1. 4H-carborundum, Mg_Si–P_C complex, 4H polytype, charge 0, spin 1/2, on the quasi-cubic site of C and the quasi-cubic site of Si, about Cs symmetry, nucleus: Si with 4 C at 1.87 to 1.91 Å, 1.88 Å from the atom with the most spin: r²SCAN on HSE06 geometries (remark: the isotropic part lacks core polarization) isotropic ²⁹Si hyperfine parameter A_iso 24.0 MHz, ²⁹Si dipolar hyperfine coupling T (A∥ = a_iso + 2T) -0.71 MHz
2. ZrSiO4 (I41/amd), vacancy of O next to a vacancy of Si, charge -1, spin 1/2, about C1 symmetry, nucleus: Si with 4 O at 1.62 to 1.63 Å, 5.49 Å from the atom with the most spin: PBEsol on HSE06 geometries (remark: this charge is never the stable one; the isotropic part lacks core polarization) isotropic ²⁹Si hyperfine parameter A_iso -0.94 MHz, ²⁹Si dipolar hyperfine coupling T (A∥ = a_iso + 2T) -0.24 MHz
3. HfSiO4 (I41/amd), Sn on Hf's site, charge -1, spin 1/2, about D2d symmetry, nucleus: Si with 4 O at 1.61 to 1.63 Å, 3.02 Å from the atom with the most spin, mean of 2 alike: r²SCAN on HSE06 geometries (remark: this charge is never the stable one; the isotropic part lacks core polarization) isotropic ²⁹Si hyperfine parameter A_iso 2.67 MHz, ²⁹Si dipolar hyperfine coupling T (A∥ = a_iso + 2T) -0.77 MHz
4. Si (elemental silicon), Pt_Si–Se_Si complex, charge 0, spin 1, about C3v symmetry, nucleus: Si with 3 Si at 2.34 to 2.36 Å and 1 Se at 2.42 Å, 3.92 Å from the atom with the most spin, mean of 3 alike: HSE06 (remark: the ground state is unsure; sensitive to the k-mesh; rough, as it's sensitive to the k-mesh; the isotropic part lacks core polarization) isotropic ²⁹Si hyperfine parameter A_iso -4.25 MHz, ²⁹Si dipolar hyperfine coupling T (A∥ = a_iso + 2T) -0.83 MHz
5. alpha-quartz silicon(IV) oxide, Al_Si–Zr_Si complex, charge 0, spin 1/2, about C1 symmetry, nucleus: Si with 4 O at 1.60 to 1.62 Å, 5.45 Å from the atom with the most spin: DD-PBE0 on HSE06 geometries (remark: HSE06, which gave the structure, may spread the hole too far; the isotropic part lacks core polarization) isotropic ²⁹Si hyperfine parameter A_iso 0.33 MHz, ²⁹Si dipolar hyperfine coupling T (A∥ = a_iso + 2T) -0.15 MHz
6. β-trisilicon tetranitride (#176), P_Si–Ti_Si complex, charge 0, spin 1/2, about C1 symmetry, nucleus: Si with 4 N at 1.73 to 1.74 Å, 4.59 Å from the atom with the most spin: DD-PBE0 on HSE06 geometries (remark: the isotropic part lacks core polarization) isotropic ²⁹Si hyperfine parameter A_iso -8.65 MHz, ²⁹Si dipolar hyperfine coupling T (A∥ = a_iso + 2T) -0.67 MHz
7. Si2N2O (disilicon dinitride oxide) (#36), Mn_Si defect, charge -1, spin 2, about C1 symmetry, nucleus: Si with 1 O at 1.64 Å and 3 N at 1.67 to 1.74 Å, 3.13 Å from the atom with the most spin: HSE06 (remark: the isotropic part lacks core polarization) isotropic ²⁹Si hyperfine parameter A_iso -4.72 MHz, ²⁹Si dipolar hyperfine coupling T (A∥ = a_iso + 2T) -0.53 MHz
8. zinc-blende SiGe (F-43m), interstitial Zn, an ordered alloy, charge +1, spin 1/2, about Td symmetry, nucleus: Si with 4 Ge at 2.40 Å, 7.22 Å from the atom with the most spin, mean of 4 alike: r²SCAN on HSE06 geometries (remark: the isotropic part lacks core polarization) isotropic ²⁹Si hyperfine parameter A_iso -4.98 MHz, ²⁹Si dipolar hyperfine coupling T (A∥ = a_iso + 2T) 0.00 MHz
9. AlN (aluminium nitride), Si_Al–Ti_Al complex, charge 0, spin 1, about C1 symmetry, nucleus: Si with 4 N at 1.72 to 1.79 Å, part of the defect, 3.17 Å from the atom with the most spin: HSE06 (remark: the isotropic part lacks core polarization) isotropic ²⁹Si hyperfine parameter A_iso -18.0 MHz, ²⁹Si dipolar hyperfine coupling T (A∥ = a_iso + 2T) -0.66 MHz
10. monoclinic zirconium(IV) oxide (#14), Ge_Zr–Si_Zr complex, charge +1, spin 1/2, about C1 symmetry, nucleus: Si with 4 O at 1.64 to 1.68 Å, part of the defect, 2.84 Å from the atom with the most spin: PBEsol on HSE06 geometries (remark: the isotropic part lacks core polarization) isotropic ²⁹Si hyperfine parameter A_iso 16.5 MHz, ²⁹Si dipolar hyperfine coupling T (A∥ = a_iso + 2T) 0.75 MHz
11. monoclinic hafnium(IV) oxide (#14), Sc_Hf–Si_Hf complex, charge 0, spin 1/2, about C1 symmetry, nucleus: Si with 5 O at 1.67 to 1.84 Å, part of the defect, 1.73 Å from the atom with the most spin: PBEsol on HSE06 geometries (remark: a lower, rearranged state exists; the isotropic part lacks core polarization) isotropic ²⁹Si hyperfine parameter A_iso 17.9 MHz, ²⁹Si dipolar hyperfine coupling T (A∥ = a_iso + 2T) -0.47 MHz